DFT results

According to PET-OMat-S (machine-learned potential), In4NP2As (space group I-42m) has a shear modulus (Hill average) of 31.51 GPa, a Young's modulus (Hill average) of 81.23 GPa, a highest zone-centre vibration of the computed cell of 455.6 cm⁻¹, a Poisson's ratio (Hill average) of 0.289, a Vickers hardness (empirical estimate) of 4.758 GPa and a longitudinal speed of sound in a polycrystal of 4.496 km/s.